Ca2MnTaO6 (#11) by r2SCAN → rigidity modulus 85 GPa, Young's modulus of elasticity 216 GPa
ScMn6GaGe5 (#187) by r2SCAN → rigidity modulus 92 GPa, Young's modulus of elasticity 224 GPa
Zr9S2 (#141) by r2SCAN → rigidity modulus 54 GPa, Young's modulus of elasticity 140 GPa
HfV3O9 (#40) by r2SCAN+U → rigidity modulus 12 GPa, Young's modulus of elasticity 31 GPa
LaCu2GaGe (#129) by r2SCAN → rigidity modulus 56 GPa, Young's modulus of elasticity 142 GPa
HfTiZnN (#63) by r2SCAN → rigidity modulus 114 GPa, Young's modulus of elasticity 280 GPa
LiBa2GaS4 (#11) by r2SCAN+rVV10 → rigidity modulus 24 GPa, Young's modulus of elasticity 61 GPa
V4O7 (#2) by r2SCAN+U → rigidity modulus 92.4 GPa, Young's modulus of elasticity 243 GPa